Within PET-OMAD-S (machine-learned potential), ordered LaZnSi0.75Ge0.25 [Imm2] is found to have an average volume per atom of 21.8 A^3/atom.